Simulation summary

Within DFT-r2SCAN, Ti2PdC (R-3m) is found to have a g(EF) of 0.67 per eV per atom.

Within DFT-r2SCAN, NiPd3As8 (R-3) is found to have an imaginary part of the interband dielectric function at 3 eV of 27 and an imaginary part of the interband dielectric function at 5 eV of 8.8.

Cu2Ga (Pnma) was studied in DFT-r2SCAN, where its bare plasma frequency ωpl equals 8.27 eV, its rms Fermi velocity ⟨v_F²⟩^(1/2) equals 11.7 ×10⁵ m/s, its figure of merit ρ0λ equals 8.58 ×10⁻¹⁶ Ω m², its lowest free-carrier plasma energy equals 8.08 eV, its maximum plasma energy ħω_p equals 8.42 eV and its ρλ along the most favorable axis equals 8.33 ×10⁻¹⁶ Ω m².

SrSn5 (Immm) was studied in DFT-r2SCAN, where its real part of the dielectric function at 633 nm equals -21 and its optical dielectric constant (imaginary part, 633 nm) equals 21.

Within r2SCAN+rVV10, PbZnBr4 (I4_1/amd) is found to have a shortest Zn–Br distance of 2.39 Å and a shortest Pb–Br distance of 3.07 Å.

K2NaH2Cl (P4/mmm) was studied in r2SCAN with spin–orbit coupling, where its valence-band spin splitting equals 0.00 meV, its valence-band spin-splitting coefficient α equals 0.00 eV Å, its conduction-band spin splitting equals 0.00 meV and its conduction-band spin-splitting coefficient α equals 0.00 eV Å.

Within DFT-r2SCAN, ordered ThTa0.5Nb0.5N3 (P2_1/c) is found to have a number of electrons in occupied 4d states per Nb atom of 2.8, a VBM-referenced center of mass of the occupied Nb 4d partial DOS of -3.73 eV, a number of electrons in occupied 2p states per N atom of 4.0 and a VBM-referenced center of mass of the occupied N 2p partial DOS of -2.63 eV.

Within DFT-r2SCAN, CrNiIr2 (I4/mmm) is found to have an imaginary part of the interband dielectric function at 0.5 eV of 114, an imaginary part of the interband dielectric function at 0.75 eV of 65, an imaginary part of the interband dielectric function at 1 eV of 56, an imaginary part of the interband dielectric function at 1.25 eV of 49, an imaginary part of the interband dielectric function at 1.5 eV of 44 and an imaginary part of the interband dielectric function at 2 eV of 32.

Ba2CaPt4In3 (P-4m2) was studied in DFT-r2SCAN, where its bare plasma frequency ωpl equals 3.74 eV, its rms Fermi velocity ⟨v_F²⟩^(1/2) equals 4.86 ×10⁵ m/s, its figure of merit ρ0λ equals 18.7 ×10⁻¹⁶ Ω m², its lowest free-carrier plasma energy equals 3.21 eV, its maximum plasma energy ħω_p equals 3.97 eV and its ρλ along the most favorable axis equals 16.6 ×10⁻¹⁶ Ω m².

CsMgCoH6 (P312) was studied in DFT-r2SCAN, where its formation energy from the elements equals -0.28 eV per atom.

sodium yttrium borohydride (Cmcm) was studied in DFT-r2SCAN, where its ⟨q_Bader⟩(Na) equals 0.91 e, its ⟨q_Bader⟩(Y) equals 2.11 e, its ⟨q_Bader⟩(B) equals 1.76 e and its ⟨q_Bader⟩(H) equals -0.63 e.

Hf2ZnGe (P21/m) was studied in DFT-r2SCAN, where its formation energy from the elements equals -0.55 eV per atom.